Simulation summary

amorphous InGaZnO4, Ga atom (bonded to 5 O; to 4 O without the defect; 2.45 Å from the defect) at interstitial H (charge -1; as a hydroxyl; nearest metals Ga at 2.4 Å, Ga at 2.6 Å, Zn at 2.9 Å, In at 2.9 Å and Zn at 3.0 Å)
functional: DFT (r2SCAN)
remark: such values missed their lab check; a learned potential made the glass; it may ionize in a larger cell; metals trap two of the electrons, and in HSE06 such forms are almost never as stable as charge +1; includes a lasting rearrangement of the glass
C_Q(⁷¹Ga): -20.3 MHz
electric-field-gradient (EFG) asymmetry η: 0.36